Computed values

interstitial O in amorphous InGaZnO4 of low density (5.53 g/cm³) (at a site where it rests at charge 0 as a peroxide ion, with O bonded to Zn at 2.09 Å, In at 2.12 Å, and O bonded to Zn at 2.14 Å, In at 2.15 Å) was studied in HISS (remark: a learned potential made the glass; not checked against measurements, and a related check on crystals missed; one site in one model), where its transition level below conduction band (0/-2) equals 1.91 eV and its transition level above valence band (0/-2) equals 1.51 eV.
Within HISS, F on O's site in amorphous In-Ga oxide (In:Ga = 1:2) (at an O site originally bonded to Ga at 1.85 Å, In at 2.12 Å, In at 2.19 Å, Ga at 2.21 Å) (remark: a learned potential made the glass; not checked against measurements; one site in one model; the ion has left its site, so it's more like an interstitial near a neutral vacancy) is found to have a transition level below conduction band (+1/-1) of -0.27 eV.
the F_O defect in a-In-Zn-O (In/Zn = 5/1) (on the site of a host O formerly bound to In (2.08 Å), In (2.17 Å), In (2.28 Å) and In (2.29 Å)) was studied in HSE06 (relaxed in HSE06) (remark: a learned potential made the glass; not checked against measurements; one site in one model; in a larger cell the conduction band may take its electrons), where its transition level below conduction band (+1/-1) equals -0.62 eV.